Compound; Case; Functional; Remark; Result
H-containing amorphous SiBCN (8 at.% H, simulated as Si₂₈B₂₄N₅₄C₈H₁₀); reaction Si-N + HBr → Si-Br + H-N of one molecule with one Si-N bond, single representative site, d(Si–N) = 1.67 Å, attacked Si coordination: 3 N + 1 C, leaving N coordination: 3 Si, ∠Si–N–Si = 124° and 140° to the breaking bond; r2SCAN+rVV10; "the glass is a bond-switching model; other bonds change too; this glass's gap and easiest reactions may be those of defects; the attacked bond doesn't fully break"; "zero-point energy correction to the transition-state energy relative to the free gas and the empty glass 0.03 eV; ΔE_ZPE for the reaction (starting from the free gas and the empty glass) 0.19 eV"
the reaction Ru(C2H5)Cp(CO)2* + O* → Ru(CH3CH)Cp(CO)2* + OH* on Ru(0001) precovered with 5.0 O per nm²; 1.59 nm² cell; harmonic transition-state theory on rev-vdW-DF2; "this method missed its lab check on clean surfaces' barriers; may be too fast, as any rise to the separated fragments isn't counted"; "log10 of the forward rate coefficient in s⁻¹ per surface site at 200 °C, for unit coverages of the reactants 2.2; log10 of the forward rate coefficient in s⁻¹ per surface site at 300 °C, for unit coverages of the reactants 4.0; log10 of the forward rate coefficient in s⁻¹ per surface site at 400 °C, for unit coverages of the reactants 5.3"
HfO₂(-111) (monoclinic, hydroxylated, 2.3 terminal OH nm⁻² + 2.3 bridging OH nm⁻²); Cl atom (bonded to In) of intact adsorbed InCl3, coverage 0.76 × 10¹⁴ cm⁻²; r2SCAN+rVV10; -; "r(Cl-In) 2.35 Å; height above the topmost non-hydrogen atom of the adsorbate-free surface 2.7 Å"
amorphous Ga-Zn mixed oxide with a molar Ga-to-Zn ratio of 2:1; "Ga atom (neighbours O at 1.83, 1.84 and 1.91 Å; H at 1.64 Å; nearest metal Zn at 3.16 Å; 1.64 Å from the defect) at interstitial H (charge -1; as H on metal; nearest metals Ga at 1.6 Å, Zn at 1.8 Å, Zn at 3.0 Å, Ga at 3.4 Å and Ga at 3.4 Å)"; LAK on r2SCAN geometries; "such values missed their lab check; a learned potential made the glass; usually not the lowest form at this charge"; "nuclear quadrupole coupling constant C_Q of ⁷¹Ga 17.2 MHz; quadrupolar asymmetry parameter ηQ 0.43"
unsupported (001) nanosheet comprising 6 cationic layers of m-HfO₂ (P21/c); 2×1 cell, bare, Nb–N codoped (1 Nb for Hf, 1 N for O) per 53 Å² cell, dopants in the second cation layer; r2SCAN+rVV10; not checked against measurements; "average effective coordination number of Nb 5.2; avg. bond length (Nb) 2.005 Å; mean Bader charge qB of niobium 2.73 e; average number of cations coordinated to N 4; avg. bond length (N) 2.180 Å; mean Bader charge qB of nitrogen -1.58 e"
amorphous In2O3; "In atom (bonded to 7 O; to 6 O without the defect; 3.93 Å from the defect) at an O vacancy (charge +2; the missing O was bonded to 3 In; nearest metals In at 2.3 Å, In at 2.3 Å, In at 2.6 Å, In at 3.0 Å and In at 3.5 Å)"; LAK on r2SCAN geometries; "such values missed their lab check, which had only other elements; a learned potential made the glass; includes a lasting rearrangement of the glass"; ¹¹⁵In NMR quadrupolar coupling parameter C_Q 161 MHz
SiH₂I₂ on CoSi(100) (Co/Si termination) precovered by 1,4-diisopropyl-1,4-diazabutadiene at 0.6 per nm²; 1.56 nm² cell, iPr-dad: 1,4-diisopropyl-1,4-diazabutadiene; rev-vdW-DF2; "an adsorbed state may be short-lived; it may split as it lands"; "minimum adsorbate–surface I–Co distance 2.58 Å; minimum adsorbate–surface Si–Co distance 2.18 Å; minimum adsorbate–surface H–Co distance 1.54 Å; maximum I–Si bond distance in the adsorbate 2.70 Å; maximum Si–H bond distance in the adsorbate 1.87 Å"
α-SnO; V_O–In_Sn, charge state +1; r2SCAN; such values missed their lab check, which had only other elements; initial-state Sn 3d core-level binding energy shift relative to the pristine crystal for an atom 4.8 Å from the defect center (higher value of 2 inequivalent site types at that distance) 0.30 eV